First-principles data

Q: What does r²SCAN give for SrAgGe [Imm2]?
A: The absorptive part of the interband relative permittivity at 3 eV is 14 and the absorptive part of the interband relative permittivity at 5 eV is 4.6.